Calculated properties

β-GaCo was studied in PBEsol+DMFT, where its calculated band-gap energy equals 0.00 eV.